Simulation summary

When Li2BaP2 [I4/mmm] is calculated with DFT (PBEsol), the lowest ω_opt(Γ) (< 0 if imaginary) is 101.8 cm-1. We ran HSE06+D3 on C2N2 [Pbca] (4 GPa) and found that its lowest ω_opt(Γ) (< 0 if imaginary) is 73.38 cm-1.